DFT results

Formula, Space group, System, Functional, Magnetic moment per atom [μB per atom]
NbFeS2Se2, "P-6m2, #187", -, r²SCAN, 0.33
Ni2CoFe2Mn, "P2/m, #10", -, PBEsol, 1.97
FeAlNi2, "P4/mmm, #123", +3% uniaxial strain along [001], r²SCAN, 0.96
FeLiF3, "Cmc2_1, #36", +2.4% biaxial strain in the (001) plane, AM05, 0.00